First-principles data

Q: What does WC give for nitrogen on the carbon site (site 3 of 5) in SiC (space group P3m1, #156) (1 in 20) (remark: doubtful)?
A: The total magnetization of the cell is 0.022 μB and the maximum local spin moment is 0.001 μB.